1. Zn9Au2Ca3 (C2/m), neutral interstitial gold, simulation box of 28 atoms: HSEsol average DOS within approximately ±0.4 eV of the Fermi level 0.291 states/eV per atom
2. NiTaHf2 (P4/mmm), (110) surface, 13.2 Å thick layer: DFT-PBEsol γ_surf 2.1 J m⁻²
3. HfZnN2 (I-42d), neutral hafnium antisite on the zinc site, 32-atom cell, chemical potentials of the pure elements: PET-OMat-S (machine-learned potential) ΔE_f -1.8 eV
4. ordered Ga0.75Al0.125In0.125As0.75Sb0.25 (Pm): SCAN0 energy at which optical absorption first reaches 10 per micrometre 2.906 eV, power reflection coefficient at 589 nm 30.57 %, RI at 589 nm 3.467, Im(ñ) at 589 nm 0.140, RI at 193 nm 1.735, Im(ñ) at 193 nm 2.841
5. HgTeSe2 (C2/m), 2D sheet, layer count 1: HSE06+D3 cleavage energy E_cl 0.4 J m⁻²
6. Y3GeTe2 (P-3m1), (10-10) surface, 11.0 Å thick layer: r2SCAN+SOC (remark: doubtful: it includes the strain energy of another functional's geometry) γ_surf 1.1 J m⁻²
7. TaW3S4Se4 (Pmm2), neutral Se vacancy (next to 3 W), 24-atom cell, from the pure elements: rev-vdW-DF2 ΔE_f 3.2 eV
8. ordered Sc0.4Ga0.2Al0.4N (Imm2), neutral aluminum vacancy (site 2 of 2), 50-atom cell, chemical potentials of the pure elements: DFT-HSE06 (remark: doubtful: it includes the strain energy of another functional's geometry) ΔE_f 9.2 eV